monoclinic Zn₂Cd₃SeSTe₃ (No. 8) by PBEsol => transverse wave speed c$_{T}$ in a polycrystalline solid 1.780 km/s, Θ$_{D}$ (elastic) 195.5 K
Y$_{2}$GeMoO$_{8}$ (I$\bar{4}$, tetragonal) by HSE06 => maximum zone-centre phonon frequency ω$_{max}$ of the modelled cell 917.5 1/cm
K2WOCl5 (I4mm) by HSEsol => average volume per atom 24.9 Å³/atom
ordered Pt$_{3}$Te$_{1.5}$Se$_{0.5}$ (R3, rhombohedral) by PBEsol => C$_{44}$ 24.75 GPa, Poisson's ratio (Voigt–Reuss–Hill average) 0.374, polycrystalline longitudinal elastic wave velocity v$_{l}$ 3.551 km/s, transverse wave speed c$_{T}$ in a polycrystalline solid 1.593 km/s, Θ$_{D}$ (elastic) 196.4 K
MgScAu$_{2}$ (Fm$\bar{3}$m, cubic) by HSE06 => calculated E$_{gap}$ 0.00 eV
ordered PtTe$_{0.25}$S$_{0.75}$ (Pm, monoclinic) by r2SCAN+rVV10 => electronic DOS in a window of about ±0.2 eV centered on the Fermi energy 0.431 states/eV per atom
AgCuAl$_{6}$ (P4/mmm, tetragonal) by PBEsol => average volume per atom 15.6 Å³/atom
V3PdN (Pm-3m) by r2SCAN (remark: without LO-TO splitting) => highest optical phonon frequency at Γ 717 1/cm